Formula, Space group, System, Theory, EA [eV]
InTlF3, C2/m, "(010) surface, 8.7 Å thick layer", DFT (r2SCAN), 3.1